Simulation summary

At the PET-MAD-S 1.6 (machine-learned potential) level, monoclinic ordered ZnS0.75Te0.25 (Cm, monoclinic) shows a lowest optical phonon at the zone centre (negative if imaginary) of 56.02 cm⁻¹.
At the PET-MAD-S 1.6 (machine-learned potential) level, Zn3P2 (P-3m1) shows a formation energy of -0.14 eV/atom. In the lab, Zn3P2 (tetragonal, P42/nmc) shows a formation enthalpy of -159 kJ/mol (298 K).